- RuMoNb2 [Fm-3m]: HSE06 theoretical Eg 0.00 eV
- Sb4S4I3Cl [Cm]: r2SCAN+rVV10+SOC theoretical Eg 1.08 eV
- HgCd5Se2Te4 [C2]: HSE06 theoretical Eg 1.12 eV
- Ti3ZnN [P63/mmc]: PBEsol+DMFT theoretical Eg 0.00 eV